Calculated properties

According to OFR2, WAu4 (R-3m, no. 166) has an electronic DOS in a window of about ±0.2 eV centered on the Fermi energy of 0.505 states/eV per atom. At the DFT-LDA level, Hf2P3 (Cmcm, no. 63) shows an electronic DOS in a window of about ±0.2 eV centered on the Fermi energy of 0.430 states/eV per atom.